Simulation summary

crystal & space group & system & functional & result & experiment \\
\hline
SnBiYO$_{6}$ & I4mm & - & r2SCAN+rVV10 & E$_{f}$ -1.96 eV atom⁻¹ & - \\
VTe$_{4}$ & P4/mcc & - & r2SCAN+rVV10 & average volume per atom 29.5 Å3/atom & - \\
Mn2PbAs2 & I4/mmm & - & r²SCAN & magnetization μ_0M (r2SCAN) 0.00 T & - \\
Pd$_{3}$Cu$_{2}$Te$_{4}$ & R$\bar{3}$m & - & r2SCAN+rVV10 & E$_{f}$ -0.23 eV atom⁻¹ & - \\
GaAuCaO$_{4}$ & C2/c & - & r²SCAN & density 7.07 g/cm³; formation energy with respect to competing phases 74 meV/atom; cohesive energy 4.59 eV atom⁻¹ & - \\
Ti$_{4}$B$_{2}$N & Pmn2$_{1}$ & - & r²SCAN & density 4.76 g/cm³; formation energy with respect to competing phases 15 meV/atom; cohesive energy 6.25 eV atom⁻¹; density of states at the Fermi energy 0.50 per eV per atom & - \\
zinc blende ZnS & F$\bar{4}$3m & - & r²SCAN & density 4.14 g/cm³; formation energy with respect to competing phases -599 meV/atom; cohesive energy 3.19 eV atom⁻¹ & density = 4.09 g/cm³ (sphalerite), cohesive energy = 609 kJ/mol (zinc blende) \\
Cu$_{3}$BiO$_{6}$ & Cmmm & - & r2SCAN+DMFT at 600 K & magnetic-ion character at the poorer band edge in DMFT, set to 0 if gapless or if a wide band determines the gap 0.00 % & - \\
NaAgSn2F10·2H2O & C2/m & (10-1) surface & r²SCAN & ionisation energy 7.14 eV & - \\
CaSnC$_{2}$O$_{6}$ & P$\bar{1}$ & - & r²SCAN & E$_{f}$ -1.88 eV atom⁻¹ & - \\
LiMgGeOsO6 & Pnn2 & - & r²SCAN & average volume per atom 10.1 Å3/atom & - \\
Ni$_{5}$SiB$_{2}$ & I4/mcm & (213) facet, no spin & r²SCAN & E$_{surf}$ 2.10 J m-2 & - \\
Ta$_{3}$Sn$_{4}$YO$_{13}$ & P1 & - & r²SCAN & calculated E$_{g}$^dir 2.10 eV & - \\
Ba3Mn2IrO9 & R-3m & - & r2SCAN+U & bulk modulus B 109 GPa & - \\
Sn$_{2}$CdAs$_{2}$ & P4/mmm & - & r2SCAN+rVV10 & average volume per atom 24.8 Å3/atom & - \\
Rh$_{2}$Mn$_{2}$S$_{5}$ & R3m & - & r2SCAN+rVV10 & density 5.04 g/cm³; formation energy with respect to competing phases 46 meV/atom; cohesive energy 4.58 eV atom⁻¹; density of states at the Fermi energy 0.13 per eV per atom & - \\
thortveitite-type In$_{2}$Si$_{2}$O$_{7}$ & - & - & DD-r2SCANH with spin-orbit coupling & excess of the smallest direct bandgap over the fundamental bandgap at the DD-r2SCANH level 0.12 eV & - \\
MgNiZrO4 & P4122 & - & r2SCAN+U & E$_{f}$ -2.73 eV atom⁻¹ & - \\
Cu2Zn3S4 & P21 & - & r2SCAN+rVV10 & average volume per atom 17.8 Å3/atom & - \\
CaCu$_{3}$GeTc$_{3}$O$_{12}$ & R$\bar{3}$ & - & r2SCAN+U & density 6.38 g/cm³ & - \\
AuGe$_{2}$O$_{6}$B & P31m & - & r²SCAN & density 6.15 g/cm³; formation energy with respect to competing phases 363 meV/atom; cohesive energy 4.82 eV atom⁻¹ & - \\
Co$_{3}$Ni$_{7}$Li$_{10}$O$_{20}$ & C2/m & - & r2SCAN+U & bulk modulus B 139 GPa & - \\
GaBiO$_{3}$ & Cm & - & r²SCAN & density 8.33 g/cm³; formation energy with respect to competing phases 28 meV/atom; cohesive energy 4.40 eV atom⁻¹ & - \\
NiAs-type CrSe & - & (10$\bar{1}$0) facet & r2SCAN+rVV10 & E$_{surf}$ 0.74 J m-2 & - \\